amorphous InZnO_x (In/Zn = 1/5), O atom (bonded to 2 In and 2 Zn at 1.98 to 2.24 Å), defect-free, melt-quenched sample 1 | r2SCAN meta-GGA (remark: such values missed their lab check; a learned potential made the glass) | NQCC C_Q for ¹⁷O: -3.32 MHz | EFG tensor asymmetry: 0.30
amorphous InGaZnO4 (cooled at 3 K/ps), O atom (bonded to 1 Ga and 2 Zn; 2.89 Å from the defect) at interstitial H (charge +1; as a hydroxyl; nearest metals Ga at 2.5 Å, Zn at 2.7 Å, Zn at 2.7 Å, In at 2.8 Å and Zn at 2.8 Å) | r2SCAN meta-GGA (remark: such values missed their lab check; a learned potential made the glass) | NQCC C_Q for ¹⁷O: 5.69 MHz | EFG tensor asymmetry: 0.24